First-principles data

Ru3PtPd2Si3 [Pm], neutral Si-on-Pd antisite (3-fold site), 36-atom cell, from the pure elements
functional: rev-vdW-DF2
remark: doubtful: it includes the strain energy of another functional's geometry
defect formation enthalpy ΔHf: 0.0 eV

ScZrS [P4/nmm], In substituting for Sc, 1 in 8
functional: HISS
density of electronic states g(E) within roughly 0.4 eV on either side of the Fermi level: 0.511 states/eV per atom

gold indium antimonide Au4In3Sb3 [P3m1]
functional: r2SCAN-L
density of electronic states g(E) within roughly 0.4 eV on either side of the Fermi level: 0.365 states/eV per atom

ScTi3Ni8 [R3m]
functional: r2SCAN
mass density: 7.260 g/cm^3
average nearest-neighbor distance ⟨dNN⟩: 2.469 Å
length of lattice vector a: 4.736 Å
c-axis lattice parameter: 23.25 Å
mean Ni–neighbor distance (6 nearest neighbors): 2.370 Å

InMgSiN3 [Cc], Al incorporated on the Si sublattice, 1 in 8
functional: MS0
remark: doubtful: it includes the strain energy of another functional's geometry
substitution energy: 1.9 eV

Heusler InCu2Mn, (110) slab, 6.5 Å film
functional: PBEsol
electron work function: 4.6 eV

Ag8In2Sn [C2/m]
functional: r2SCAN+D3(BJ)
formation energy from the elements: 0.0 eV per atom

ruthenium zinc oxide Ru2ZnO6 [P42/mnm]
functional: MACE-MPA-0 (machine-learned potential)
GH: 61.88 GPa
Young's modulus E in the Hill approximation: 166.6 GPa
elastic constant C11: 204.9 GPa
elastic constant C12: 150.8 GPa
elastic constant C13: 154.2 GPa
elastic constant C33: 347.5 GPa